Calculated properties

Ca4Mg2As2BiSb [Cm]; PBEsol; ΔH$_f$ -0.95 eV per atom
MgZr6Al [P4/mmm], Ga substituting for Al, 1 in 4; PBEsol; energy of substitution -0.19 eV
CrIrAl$_2$ [Fm$\bar{3}$m], (110) surface plane, 6.4 Å film; BEEF-vdW (remark: doubtful); spin polarization near E$_F$ 17.63 %
LiFeAl$_2$O$_6$ [C2/m], Ru on the Fe site (RuFe), 1 in 5; HSE06 (remark: not the ground state); theoretical largest eigenvalue gap in the neighborhood of the Fermi level 2.619 eV; theoretical electronic gap between occupied and empty levels 2.619 eV; total spin magnetic moment of the cell 15 Bohr magnetons; largest local magnetic moment (spin contribution) 2.855 Bohr magnetons
LaYMo$_2$O$_8$ [I$\bar{4}$m2]; r2SCAN+rVV10; D(E) averaged from about 0.4 eV below to about 0.4 eV above E$_F$ 0.306 states/eV per atom; spin polarization near E$_F$ 95.03 %; largest local magnetic moment (spin contribution) 0.530 Bohr magnetons
MnFe$_2$Ni [I4/mmm], (100) surface plane, 3.5 Å film; HSE06; D(E) averaged from about 0.2 eV below to about 0.2 eV above E$_F$ 0.371 states/eV per atom; spin polarization near E$_F$ -33.22 %; largest local magnetic moment (spin contribution) 4.179 Bohr magnetons
Pb3Sn2S3Se2 [Cm], I substituting for Se (next to 6 Pb), 1 in 6; HSE06 (remark: doubtful: it includes the strain energy of another functional's geometry); energy of substitution 0.83 eV
I3 K2 Rb1 [Immm]; vdW-DF3-opt1; m$_e$* 0.31 m_e
Ta5W3 [P4/mmm]; HSE06 (remark: doubtful: it includes the strain energy of another functional's geometry); ΔH$_f$ -0.09 eV per atom
KGeF$_3$, (100) film, about 14 Å thick (on the ordered crystal's own axes), with Rb for the outermost K; HISS; conduction band minimum below the vacuum level 0.95 eV
DyHg [Pm-3m], (110) surface, 7.8 Å film; PBEsol; theoretical energy gap 0.00 eV
NaCaLuH$_6$ [P$\bar{6}$], neutral vacant H site (VH) (10-fold site), 27-atom cell; HSE06; theoretical largest eigenvalue gap in the neighborhood of the Fermi level 2.331 eV; theoretical electronic gap between occupied and empty levels 1.383 eV; total spin magnetic moment of the cell 1 Bohr magnetons; largest local magnetic moment (spin contribution) 0.057 Bohr magnetons
CaYAgS$_3$ [C2/m], Se on the S site (SeS) (next to 4 Ag and 2 Y), 1 in 18; r2SCAN+D3(BJ)-ATM (remark: doubtful: this method may have relaxed the cell to another structure than the given one); energy of substitution 0.37 eV
Cs$_3$Au$_2$Br [P4/mmm], (110) surface plane, 11.9 Å film; PBEsol; specific surface energy 0.16 J m-2
OsO$_2$BrCl [Fmm2]; MS-PBEl (remark: doubtful: it includes the strain energy of another functional's geometry); ΔH$_f$ -0.46 eV per atom
Sc$_4$C$_2$SSe [P$\bar{6}$m2], (11$\bar{2}$0) surface plane, 8.6 Å film; r2SCAN+SOC; conduction band minimum below the vacuum level 3.82 eV
V4Cr2Mn3 [P-3m1]; PBEsol; ΔH$_f$ -0.19 eV per atom
YLu$_2$ScO$_6$ [R3], neutral vacant Lu site (VLu) (site 2 of 2), 30-atom cell, from the pure elements; r2SCAN+D3(BJ)-ATM; E$_f$ 14.38 eV
Pb$_3$CdSnS$_5$ [R3m], (11$\bar{2}$0) surface plane, 8.2 Å film; mBEEF; ionisation energy 5.02 eV
Ir$_3$PtGa$_4$ [P4/mmm], (110) surface plane, 4.1 Å film; r²SCAN; theoretical energy gap 0.00 eV
Ca$_3$STe$_2$ [P$\bar{3}$m1], (11$\bar{2}$0) surface plane, 4.3 Å film; HSE06; ionisation energy 5.33 eV
Ag$_4$Cu [P4/mmm], (110) surface plane, 8.0 Å film; r2SCAN+rVV10 (remark: doubtful); D(E) averaged from about 0.2 eV below to about 0.2 eV above E$_F$ 0.261 states/eV per atom
RbSnInCl$_6$ [P312], (11$\bar{2}$0) surface plane, 3.5 Å film; r²SCAN; conduction band minimum below the vacuum level 3.75 eV
NaLiMgZrSe4 [P2/m]; MACE-MPA-0 (machine-learned potential); bulk modulus K 43 GPa
InMnI$_3$ [C2/m]; BEEF-vdW (remark: not the ground state; doubtful: it includes the strain energy of another functional's geometry); ΔH$_f$ -0.67 eV per atom
HfV$_2$P [Cmcm], neutral vacant P site (Va$_{\mathrm{P}}$), 24-atom cell; LDA; D(E) averaged from about 0.4 eV below to about 0.4 eV above E$_F$ 0.806 states/eV per atom
Co$_3$Ga$_4$ [R$\bar{3}$m]; PBEsol; bulk modulus K 167 GPa
chalcopyrite AgInS$_2$ [I$\bar{4}$2d]; M06-SX; theoretical energy gap 1.72 eV; vs measured: band gap = 1.9 eV (chalcopyrite)
MoCu [P4/mmm], (110) surface plane, 9.1 Å film; LDA; work function φ 4.77 eV
La$_3$Rh$_2$C$_2$N$_3$ [I4/mmm], neutral vacant La site (VLa) (13-fold site), 50-atom cell; r2SCAN+SOC; D(E) averaged from about 0.4 eV below to about 0.4 eV above E$_F$ 0.253 states/eV per atom
Mg$_3$Y$_2$Au$_4$ [P$\bar{3}$m1], (10$\bar{1}$0) surface plane, 16.4 Å film; MS0 (remark: doubtful: the cells may differ in a second way, such as a distortion that only some of them made, so their differences needn't come from the stated change); D(E) averaged from about 0.2 eV below to about 0.2 eV above E$_F$ 0.516 states/eV per atom
CuAl2-type AgIn$_2$; HSE06; D(E) averaged from about 0.4 eV below to about 0.4 eV above E$_F$ 0.350 states/eV per atom